{"formula": "AgZnScF₆", "sg": "P3̄1c", "case": "(0001) facet, terminated by a half-occupied layer of Ag over 3 F", "xc": "r2SCAN", "direction-averaged surface stress (tensile positive) [N/m]": -0.5}
{"formula": "Sc4C2As", "sg": "Cmcm", "case": "(130) surface, ending in As over Sc", "xc": "r2SCAN", "direction-averaged surface stress (tensile positive) [N/m]": 1.8}
{"formula": "TiVN₂", "sg": "P4/mmm", "case": "(110) facet, terminated by TiVN₂ over TiVN₂", "xc": "r2SCAN", "direction-averaged surface stress (tensile positive) [N/m]": 4.5}
{"formula": "LiMg4Ru2H13", "sg": "P63/mmc", "case": "(0001) surface, ending in MgH3 over Ru", "xc": "r2SCAN", "direction-averaged surface stress (tensile positive) [N/m]": 0.0}
{"formula": "rock-salt argentous fluoride", "case": "(100) facet, terminated by AgF over AgF", "xc": "r2SCAN", "direction-averaged surface stress (tensile positive) [N/m]": 1.4}
{"formula": "ZrGeSb", "sg": "P4/nmm", "case": "(001) facet, terminated by Sb over Zr", "xc": "r2SCAN", "direction-averaged surface stress (tensile positive) [N/m]": 0.3}
{"formula": "Ba₄Sn₂O", "sg": "P2₁/m", "case": "(001) facet, terminated by 2 Ba over Sn", "xc": "r2SCAN", "direction-averaged surface stress (tensile positive) [N/m]": 0.7}
{"formula": "RbV₃O₈", "sg": "P2₁/m", "case": "(011) facet, terminated by O over O and O", "xc": "r2SCAN", "direction-averaged surface stress (tensile positive) [N/m]": 0.3}
{"formula": "Ni₂Pt₃Zn", "sg": "P4/mmm", "case": "(103) facet, terminated by Ni₂Pt₃Zn over Ni₂Pt₃Zn", "xc": "r2SCAN", "direction-averaged surface stress (tensile positive) [N/m]": 2.4}
{"formula": "Bi3NbO7", "sg": "C2221", "case": "(110) surface, ending in half a plane of O over Bi, Bi, half a plane of O and O", "xc": "r2SCAN", "direction-averaged surface stress (tensile positive) [N/m]": -0.2}
{"formula": "Na2TiGeO5", "sg": "P4/nmm", "case": "(101) surface, ending in half a plane of Na over 2 O", "xc": "r2SCAN", "direction-averaged surface stress (tensile positive) [N/m]": 1.1}
{"formula": "MoSi", "sg": "P4/nmm", "case": "(100) facet, terminated by MoSi over MoSi", "xc": "r2SCAN", "direction-averaged surface stress (tensile positive) [N/m]": 2.3}
{"formula": "ordered Sr₀.₈Ca₀.₂Te", "sg": "I4/mmm", "case": "(112) facet, terminated by SrTe over SrTe and CaTe", "xc": "r2SCAN+rVV10", "direction-averaged surface stress (tensile positive) [N/m]": 0.4}
{"formula": "WZ indium monophosphide", "case": "(112̄0) facet, terminated by InP over InP", "xc": "r2SCAN+rVV10", "direction-averaged surface stress (tensile positive) [N/m]": 0.4}
{"formula": "FeNi", "sg": "C2/m", "case": "(001) facet, terminated by Fe over Ni", "xc": "r2SCAN", "direction-averaged surface stress (tensile positive) [N/m]": 1.2}
{"formula": "gersdorffite-P213 (nickel arsenide sulfide)", "case": "(110) facet, terminated by S over Ni₂AsS", "xc": "r2SCAN", "direction-averaged surface stress (tensile positive) [N/m]": 0.8}
{"formula": "Ti4MoC4", "sg": "I4/m", "case": "(001) surface, ending in Ti4MoC4 over Ti4MoC4", "xc": "r2SCAN", "direction-averaged surface stress (tensile positive) [N/m]": 3.2}
{"formula": "tetragonal spinel lithium zinc niobate", "case": "(110) facet, terminated by a half-occupied layer of Zn over Li₂O₂", "xc": "r2SCAN", "direction-averaged surface stress (tensile positive) [N/m]": 0.4}
{"formula": "Sc₂Ge₃", "sg": "Immm", "case": "(011) facet, terminated by a half-occupied layer of Ge over Sc", "xc": "r2SCAN", "direction-averaged surface stress (tensile positive) [N/m]": 0.9}
{"formula": "CuPS3", "sg": "P42/mnm", "case": "(101) surface, ending in S over Cu", "xc": "r2SCAN", "direction-averaged surface stress (tensile positive) [N/m]": -0.1}
{"formula": "PrOsPO", "sg": "P4/nmm", "case": "(101) surface, ending in P over OsO", "xc": "r2SCAN", "direction-averaged surface stress (tensile positive) [N/m]": 1.3}
{"formula": "SbP₂O₆", "sg": "Cmcm", "case": "(110) facet, terminated by SbO over O", "xc": "r2SCAN", "direction-averaged surface stress (tensile positive) [N/m]": 1.6}
{"formula": "half-Heusler MgPtSb", "case": "(100) facet, terminated by a half-occupied layer of Pt over MgSb", "xc": "r2SCAN", "direction-averaged surface stress (tensile positive) [N/m]": 0.2}
{"formula": "Mg₂Ti₃O₈", "sg": "C2/m", "case": "(110) facet, terminated by O over O and MgTi", "xc": "r2SCAN", "direction-averaged surface stress (tensile positive) [N/m]": 1.6}
{"formula": "CuIrF₆", "sg": "P1̄", "case": "(010) facet, terminated by F over 2 F", "xc": "r2SCAN", "direction-averaged surface stress (tensile positive) [N/m]": 0.5}
{"formula": "B2 PrCd", "case": "(110) facet, terminated by PrCd over PrCd", "xc": "r2SCAN", "direction-averaged surface stress (tensile positive) [N/m]": 1.0}
{"formula": "Nb₂O₂F₃", "sg": "C2/c", "case": "(110) facet, terminated by F over F, Nb and O", "xc": "r2SCAN", "direction-averaged surface stress (tensile positive) [N/m]": 0.5}
{"formula": "Sr5Cd2Sb5F", "sg": "Cmcm", "case": "(100) surface, ending in Sr5Cd2Sb5F over Sr5Cd2Sb5F", "xc": "r2SCAN+rVV10", "direction-averaged surface stress (tensile positive) [N/m]": 0.4}
{"formula": "ThCr2B6", "sg": "Immm", "case": "(121) surface, ending in 2 B over CrB", "xc": "r2SCAN", "direction-averaged surface stress (tensile positive) [N/m]": 2.6}
{"formula": "Ag₂ZnIn₂S₅", "sg": "Cm", "case": "(010) facet, terminated by Ag₂ZnIn₂S₅ over Ag₂ZnIn₂S₅", "xc": "r2SCAN", "direction-averaged surface stress (tensile positive) [N/m]": 0.4}
{"formula": "Rb₄P₂S₆·6H₂O", "sg": "P2₁/c", "case": "(010) facet, terminated by RbO over SH₂", "xc": "r2SCAN", "direction-averaged surface stress (tensile positive) [N/m]": 0.2}
{"formula": "titanium triselenide", "sg": "P2₁/m", "case": "(101̄) facet, terminated by Se over 2 Se", "xc": "r2SCAN+rVV10", "direction-averaged surface stress (tensile positive) [N/m]": 0.1}